Calculations on the N_O defect in cubic lanthanum oxide (Ia-3, #206) (μ_i = μ_i(pure element) for every species) with r2SCAN with HSE06 band edges (remark: not checked against measurements) yield a formation energy with Fermi level in mid gap of 5.29 eV and a most stable charge with Fermi level in mid gap of -1 e.